Computed values

Q: What does PBEsol give for Cr_Cu[0] in CrCuS₂ [R3m, rhombohedral] (28 atoms/cell)?
A: The net spin magnetization integrated over the cell is 23.99 Bohr magnetons and the maximum local spin moment is 3.042 Bohr magnetons.

Task: estimate the PBEsol result for Ti_Al (site 3 of 6) in Al₆GaP₇ [Cm, monoclinic] (on 1 of 18 sublattice sites).
Answer: net spin magnetization integrated over the cell 1 Bohr magnetons and maximum local spin moment 0.622 Bohr magnetons

Q: What does PBE give for V_Y[0] in Al₂YLaO₆ [R32, rhombohedral] (40 atoms/cell)?
A: The net spin magnetization integrated over the cell is 2.984 Bohr magnetons and the maximum local spin moment is 0.251 Bohr magnetons.

Q: What does r2SCAN give for Bi_Hf in cubic HfSrO₃ [Pm-3m, cubic] (on 1 of 8 sublattice sites) (remark: doubtful)?
A: The net spin magnetization integrated over the cell is 0.407 Bohr magnetons and the maximum local spin moment is 0.099 Bohr magnetons.

Q: What does PBEsol give for S_N (site 4 of 8) in GeSi₂N₄ [Pm, monoclinic] (6.25% S doping)?
A: The net spin magnetization integrated over the cell is 1 Bohr magnetons and the maximum local spin moment is 0.089 Bohr magnetons.

Task: estimate the LDA result for V_As[0] in BeK₄PAs [R3m, rhombohedral] (28 atoms/cell) (remark: doubtful).
Answer: net spin magnetization integrated over the cell 0.001 Bohr magnetons and maximum local spin moment 0.000 Bohr magnetons

Q: What does PBEsol+D3(BJ) give for Hg_Ga (site 1 of 2) in Al₂GaN₃ [Cm, monoclinic] (on 1 of 6 sublattice sites) (remark: doubtful: a missing or small moment may come from starting with too little spin, or none)?
A: The net spin magnetization integrated over the cell is 0.000 Bohr magnetons and the maximum local spin moment is 0.000 Bohr magnetons.

Task: estimate the PBEsol result for As_S in antifluorite K₂S (on 1 of 8 sublattice sites).
Answer: net spin magnetization integrated over the cell 1.001 Bohr magnetons and maximum local spin moment 0.325 Bohr magnetons